First-principles data

Crystal, Symmetry, Functional, Result
Tl2MnNpTe4, "P2/m, no. 10", r²SCAN+rVV10, EFG V_zz (Mn) 0.97 ×10²¹ V/m²; (V_xx − V_yy)/V_zz at the Mn site 0.56; Mn NQCC (absolute value) 7.74 MHz; highest pure quadrupole resonance frequency of manganese 2.20 MHz
HfPdCu2, "Pmmn, no. 59", r²SCAN, EFG V_zz (Hf) -8.32 ×10²¹ V/m²; (V_xx − V_yy)/V_zz at the Hf site 0.41; Hf NQCC (absolute value) 678 MHz; highest pure quadrupole resonance frequency of hafnium 143 MHz; EFG V_zz (Pd) 11.0 ×10²¹ V/m²; (V_xx − V_yy)/V_zz at the Pd site 0.69
Ba2Pd5In3, Ibam, r²SCAN, EFG V_zz (Ba) -1.34 ×10²¹ V/m²; (V_xx − V_yy)/V_zz at the Ba site 0.38; Ba NQCC (absolute value) 7.66 MHz; highest pure quadrupole resonance frequency of barium 3.92 MHz
K3PmBi2Se6, "C2/m, no. 12", r²SCAN+rVV10, EFG V_zz (Bi) -2.32 ×10²¹ V/m²; (V_xx − V_yy)/V_zz at the Bi site 0.01; Bi NQCC (absolute value) 23.7 MHz; highest pure quadrupole resonance frequency of bismuth 3.95 MHz
ZrNiAl, "Pnma, no. 62", r²SCAN, EFG V_zz (Zr) 5.93 ×10²¹ V/m²; (V_xx − V_yy)/V_zz at the Zr site 0.41; Zr NQCC (absolute value) 25.2 MHz; highest pure quadrupole resonance frequency of zirconium 7.34 MHz; EFG V_zz (Ni) 3.50 ×10²¹ V/m²; (V_xx − V_yy)/V_zz at the Ni site 0.75
CdMn3Br8, "R-3m, no. 166", r²SCAN+U+rVV10, EFG V_zz (Cd) 0.97 ×10²¹ V/m²; (V_xx − V_yy)/V_zz at the Cd site 0.00; EFG V_zz (Mn) 0.39 ×10²¹ V/m²; (V_xx − V_yy)/V_zz at the Mn site 0.87; Mn NQCC (absolute value) 3.09 MHz; highest pure quadrupole resonance frequency of manganese 0.834 MHz
Hf4FeNi, "I422, no. 97", r²SCAN, EFG V_zz (Ni) -1.03 ×10²¹ V/m²; (V_xx − V_yy)/V_zz at the Ni site 0.25; Ni NQCC (absolute value) 4.02 MHz; highest pure quadrupole resonance frequency of nickel 2.03 MHz
Ba12SrAu7, "R-3, no. 148", r²SCAN, EFG V_zz (Sr) -0.63 ×10²¹ V/m²; (V_xx − V_yy)/V_zz at the Sr site 0.00; Sr NQCC (absolute value) 4.66 MHz; highest pure quadrupole resonance frequency of strontium 0.777 MHz
LaScCu2Sn2, "P-3m1, no. 164", r²SCAN, EFG V_zz (La) -3.72 ×10²¹ V/m²; (V_xx − V_yy)/V_zz at the La site 0.00; La NQCC (absolute value) 18.5 MHz; highest pure quadrupole resonance frequency of lanthanum 3.97 MHz; EFG V_zz (Sc) -0.11 ×10²¹ V/m²; (V_xx − V_yy)/V_zz at the Sc site 0.00
RbCO, I4/mmm, r²SCAN, EFG V_zz (Rb) 2.34 ×10²¹ V/m²; (V_xx − V_yy)/V_zz at the Rb site 0.00; Rb NQCC (absolute value) 7.55 MHz; highest pure quadrupole resonance frequency of rubidium 3.78 MHz; EFG V_zz (C) 0.64 ×10²¹ V/m²; (V_xx − V_yy)/V_zz at the C site 0.00
Ti6FeSi2, "P-62m, no. 189", r²SCAN, EFG V_zz (Fe) 8.95 ×10²¹ V/m²; (V_xx − V_yy)/V_zz at the Fe site 0.00; EFG V_zz (Si) 4.87 ×10²¹ V/m²; (V_xx − V_yy)/V_zz at the Si site 0.01
Sr2Mg2Al15, "R-3m, no. 166", r²SCAN, EFG V_zz (Sr) 1.21 ×10²¹ V/m²; (V_xx − V_yy)/V_zz at the Sr site 0.00; Sr NQCC (absolute value) 8.89 MHz; highest pure quadrupole resonance frequency of strontium 1.48 MHz; EFG V_zz (Mg) 0.16 ×10²¹ V/m²; (V_xx − V_yy)/V_zz at the Mg site 0.00